{"compound": "SnZnBaSi2", "space_group": "I-4m2", "method": "DFT-PBEsol", "lowest optical phonon frequency at Γ (imaginary shown as negative) [cm⁻¹]": 91.14, "phonon contribution to the basal-plane electrical resistivity at 300 K [μΩ cm]": 26.41, "e-ph resistivity at 300 K (I ∥ c) [μΩ cm]": 281.6, "e-ph coupling constant": 0.801, "electron mean free path λ (300 K) [nm]": 5.152}
{"compound": "NbCoNiSi2", "space_group": "I-4m2", "method": "HSE12", "remark": "doubtful", "lowest optical phonon frequency at Γ (imaginary shown as negative) [cm⁻¹]": 148.9}